{"formula": "InTlN2", "sg": "Cm, #8", "case": "applied [001]–[010] shear of +3%", "xc": "DFT-LDA", "strain energy [meV per atom]": 2.053, "σ_shear [GPa]": 1.362}
{"formula": "V2GaAlSe8", "sg": "C2, #5", "case": "-1.5% (001) biaxial strain", "xc": "DFT (PBE)", "remark": "doubtful: it includes the strain energy of another functional's geometry", "strain energy [meV per atom]": 9.470}
{"formula": "K2NiF4-type strontium orthotitanate", "case": "+2% (110) biaxial strain", "xc": "rigid-ion Morse (force field)", "strain energy [meV per atom]": 8.507, "average in-plane normal stress (+ tensile, − compressive) [GPa]": 4.730}
{"formula": "WSiC2", "sg": "Cm, #8", "case": "+1% uniaxial deformation along [100]", "xc": "DFT (PBEsol)", "strain energy [meV per atom]": 1.105, "σ (uniaxial, tension positive) [GPa]": 3.192}
{"formula": "MoCdLa2O6", "sg": "R-3, #148", "case": "-3% (0001) biaxial strain", "xc": "MACE-MPA-0 (machine-learned potential)", "strain energy [meV per atom]": 20.77, "average in-plane normal stress (+ tensile, − compressive) [GPa]": -7.700}
{"formula": "AlGaIn2N4", "sg": "Pm, #6", "case": "+2% uniaxial deformation along [001]", "xc": "DFT (PBEsol)", "strain energy [meV per atom]": 3.144, "σ (uniaxial, tension positive) [GPa]": 3.985}
{"formula": "ordered Si0.25Ge0.75", "sg": "P3m1, #156", "case": "+0.75% (0001) biaxial strain", "xc": "MACE-MPA-0 (machine-learned potential)", "strain energy [meV per atom]": 1.338, "average in-plane normal stress (+ tensile, − compressive) [GPa]": 1.246}
{"formula": "ZnTiCO", "sg": "R3m", "case": "+0.5% biaxial strain in the (10-10) plane", "xc": "DFT (PBE)", "strain energy [meV per atom]": 0.192, "average in-plane normal stress (+ tensile, − compressive) [GPa]": 0.492}
{"formula": "anatase hafnia", "case": "applied [110]–[001] shear of +2.4%", "xc": "PET-OMat-S+D3(BJ) (machine-learned potential)", "strain energy [meV per atom]": 0.655, "σ_shear [GPa]": 0.581}
{"formula": "ordered Zr0.5Ti0.5Si", "sg": "P2_1/m, #11", "case": "+3% (100) biaxial strain", "xc": "SevenNet-0 (machine-learned potential)", "strain energy [meV per atom]": 21.58, "average in-plane normal stress (+ tensile, − compressive) [GPa]": 6.707}
{"formula": "PdRuGe2", "sg": "Pmn2_1, #31", "case": "+1.5% (100) biaxial strain, out-of-plane dimension fixed", "xc": "RPBE", "strain energy [meV per atom]": 7.870, "average in-plane normal stress (+ tensile, − compressive) [GPa]": 5.163}
{"formula": "ordered CdTe0.75Se0.25", "sg": "P-43m, #215", "case": "applied [001]–[110] shear of +5.4%", "xc": "DFT (PBEsol)", "strain energy [meV per atom]": 5.962, "σ_shear [GPa]": 1.078}
{"formula": "Sn2Ag5Pd", "sg": "Pmm2, #25", "case": "+3% (100) biaxial strain", "xc": "MACE-MPA-0 (machine-learned potential)", "strain energy [meV per atom]": 9.120, "average in-plane normal stress (+ tensile, − compressive) [GPa]": 2.428}
{"formula": "ordered Si0.5Ge0.5", "sg": "R-3m, #166", "case": "+2% (10-10) biaxial strain", "xc": "DFT (PBE)", "strain energy [meV per atom]": 9.057, "average in-plane normal stress (+ tensile, − compressive) [GPa]": 3.188}
{"formula": "ordered PbS0.5Te0.5", "sg": "Pmm2, #25", "case": "-1.5% (100) biaxial strain", "xc": "DFT (PBEsol)", "strain energy [meV per atom]": 3.331, "average in-plane normal stress (+ tensile, − compressive) [GPa]": -1.180}
{"formula": "TaMo3CN", "sg": "Cm", "case": "+1.5% biaxial strain in the (001) plane", "xc": "PET-OMat-S (machine-learned potential)", "strain energy [meV per atom]": 6.158, "average in-plane normal stress (+ tensile, − compressive) [GPa]": 4.902}
{"formula": "CuLiBr2", "sg": "P-4m2, #115", "case": "+1.5% (001) biaxial strain", "xc": "PBE+D3(BJ)", "strain energy [meV per atom]": 0.699, "average in-plane normal stress (+ tensile, − compressive) [GPa]": 0.343}
{"formula": "HfWO5", "sg": "Pm", "case": "-2% biaxial strain in the (010) plane", "xc": "PET-OMat-S (machine-learned potential)", "strain energy [meV per atom]": 14.91, "average in-plane normal stress (+ tensile, − compressive) [GPa]": -8.587}
{"formula": "RuTiO4", "sg": "P2_1/c, #14", "case": "+3% (010) biaxial strain, out-of-plane dimension fixed", "xc": "DFT (PBE)", "remark": "doubtful", "strain energy [meV per atom]": 28.60}
{"formula": "Cs2Tl2Br3Cl3", "sg": "Fmm2", "case": "+1.6% uniaxial strain along [010]", "xc": "r2SCAN meta-GGA", "strain energy [meV per atom]": 0.808, "σ (uniaxial, tension positive) [GPa]": 0.498}
{"formula": "ordered Hf0.5Zr0.5O2", "sg": "P-4m2, #115", "case": "applied [001]–[110] shear of +4.5%", "xc": "PET-OMat-S (machine-learned potential)", "strain energy [meV per atom]": 1.099, "σ_shear [GPa]": 0.687}
{"formula": "ordered CoGe0.5Si0.5", "sg": "P2_1, #4", "case": "ε = +2% along [100], all other strain components zero", "xc": "DFT (PBEsol)", "strain energy [meV per atom]": 4.403, "σ (uniaxial, tension positive) [GPa]": 6.135}
{"formula": "FeCo", "sg": "R-3m, #166", "case": "-1.5% uniaxial deformation along [0001]", "xc": "MEAM (force field)", "strain energy [meV per atom]": 4.791, "σ (uniaxial, tension positive) [GPa]": -0.845}
{"formula": "Ti5CN4", "sg": "Immm, #71", "case": "-2.4% uniaxial deformation along [001]", "xc": "GFN1-xTB (tight binding)", "strain energy [meV per atom]": 4.826, "σ (uniaxial, tension positive) [GPa]": -7.325}
{"formula": "PbSn3S2Se2", "case": "ultrathin sheet, in-plane strain: +4.5%, biaxial", "xc": "DFT (PBE)", "strain energy [meV per atom]": 23.11, "average in-plane stress σ2D (+ tensile, − compressive) [N/m]": 1.539}
{"formula": "Na5In3O4", "sg": "Pmm2, #25", "case": "ε = +1% along [010], all other strain components zero", "xc": "DFT (PBE)", "strain energy [meV per atom]": 0.183, "σ (uniaxial, tension positive) [GPa]": 0.510}
{"formula": "ordered Ge0.5Si2.5N4", "sg": "I-4, #82", "case": "+1.5% uniaxial deformation along [110]", "xc": "GFN1-xTB (tight binding)", "strain energy [meV per atom]": 2.035, "σ (uniaxial, tension positive) [GPa]": 4.112}
{"formula": "GaMnGe", "sg": "P4/nmm, #129", "case": "+1% (100) biaxial strain, out-of-plane dimension fixed", "xc": "PET-OMat-S (machine-learned potential)", "strain energy [meV per atom]": 2.108, "average in-plane normal stress (+ tensile, − compressive) [GPa]": 2.203}
{"formula": "SnPdAg2", "sg": "Pm, #6", "case": "-1% (001) biaxial strain", "xc": "SevenNet-l3i5 (machine-learned potential)", "strain energy [meV per atom]": 1.131, "average in-plane normal stress (+ tensile, − compressive) [GPa]": -0.988}
{"formula": "CdHg2Zn2Te5", "sg": "Imm2", "case": "+2.25% uniaxial strain along [100]", "xc": "PET-OMAD-S+D3(BJ) (machine-learned potential)", "strain energy [meV per atom]": 1.979, "σ (uniaxial, tension positive) [GPa]": 0.934}
{"formula": "Sc6YN7", "sg": "C2/m, #12", "case": "+2% (010) biaxial strain", "xc": "DFT (PBE)", "strain energy [meV per atom]": 12.51, "average in-plane normal stress (+ tensile, − compressive) [GPa]": 8.093}
{"formula": "novgorodovaite (CaCH2O3Cl)", "case": "-1% (001) biaxial strain", "xc": "PET-MAD-S 1.6 (machine-learned potential)", "strain energy [meV per atom]": 1.078, "average in-plane normal stress (+ tensile, − compressive) [GPa]": -1.459}